Q: What does RPBE//rev-vdW-DF2 give for the elementary step *Ti(N(CH3)2)3 → *Ti(N(CH3)2)2 + *N(CH3)2 over the Al-terminated Al3Ti (110) facet (remark: this method puts whole depositions too far uphill)?
A: The ΔE_rxn (species adsorbed separately) is -0.24 eV.

Q: What does HSE06-D3(BJ)//r²SCAN+rVV10 give for the reaction O-H* + O-Hf(MeCp)2(OMe)* → (O)2Hf(MeCp)2* + MeOH (later ligand exchange; following O-H* + Hf(MeCp)2Me(OMe) → O-Hf(MeCp)2(OMe)* + CH4; the grafted Hf is bonded to one O of the surface) on hydroxylated monoclinic HfO2(-111) with 2.3 terminal and 2.3 bridging OH/nm² (1.31 nm² supercell) (remark: not checked against measurements)?
A: The reaction energy to the separated products at the best site found is 1.62 eV.